| Crystal | System | experiment | Method | Result |
|---|---|---|---|---|
| R-niobium pentoxide | - | Nb2O5 (phase not stated): formation enthalpy -455.2 kcal/mol, or -2.82 eV/atom (298 K, combustion calorimetry) | r2SCAN | formation energy -2.9 eV/atom |
| K2NiF4-type Sr2VO4 (100) surface | 5.7 Å thick film | - | HSE06 | net magnetic moment 0.1 μB/atom |